Computed values

With PBEsol, we obtain for Cr₂F₂OSe₂Sr₂ [#139] (P = 12 GPa) an electronic density of states near the Fermi level (within about 0.2 eV) of 0.478 states/eV per atom, a degree of spin polarisation around E_F of 7.89 % and a largest local magnetic moment (spin contribution) of 1.367 μ_B.

Calculations on AsGa₂In₂Sb₃ [#156] (+3% (0001) biaxial strain, out-of-plane dimension fixed) with r²SCAN+rVV10 yield an electronic density of states near the Fermi level (within about 0.2 eV) of 0.068 states/eV per atom.